{"formula": "Hf2NbN3", "sg": "I4/mmm", "case": "no spin", "xc": "r2SCAN", "ρ [g/cm^3]": 11.99, "cohesive energy [eV/atom]": 7.28, "electronic DOS g(EF) [per eV per atom]": 0.30}
{"formula": "Sc2TeSe2", "sg": "Fddd", "xc": "r2SCAN+rVV10", "ρ [g/cm^3]": 4.81, "energy above the convex hull of competing phases [meV/atom]": 16, "cohesive energy [eV/atom]": 5.05}
{"formula": "AcZr2N3", "sg": "#186", "xc": "r2SCAN", "ρ [g/cm^3]": 8.75, "energy above the convex hull of competing phases [meV/atom]": 120, "cohesive energy [eV/atom]": 6.49, "electronic DOS g(EF) [per eV per atom]": 0.26}
{"formula": "Hf3In2N2", "sg": "#164", "xc": "r2SCAN", "ρ [g/cm^3]": 11.59, "energy above the convex hull of competing phases [meV/atom]": 108, "cohesive energy [eV/atom]": 5.89, "electronic DOS g(EF) [per eV per atom]": 0.34}